{"compound": "clean Si0.5Ge0.5(100)-p(2×2) with buckled dimers", "system": "etch step (*Ge)2(*SiCl)GeCl → the surface without it + GeCl2(g) (GeCl2 leaving, with its neighbour's Cl; once the site has reacted with 1 Cl2), in-plane cell area of 1.22 nm²", "method": "r²SCAN+rVV10", "remark": "one random arrangement of the alloy; the saddle covers only part of the step; the saddle may be that of another motion", "Ge-Cl distance at the transition state (a bond that the reaction forms) [Å]": 3.22, "scissile Si–Cl bond length in the transition structure [Å]": 2.10, "Ge-Ge distance at the transition state (a bond that the reaction breaks, shorter of two) [Å]": 2.54, "Ge-Ge distance at the transition state (a bond that the reaction breaks, longer of two) [Å]": 3.82, "scissile Ge–Si bond length in the transition structure [Å]": 3.62}